Simulation summary

| Crystal | Space group | Functional | V/N [A^3/atom] |
|---|---|---|---|
| Pt6SnBi | P4mm | r2SCAN | 17.8 |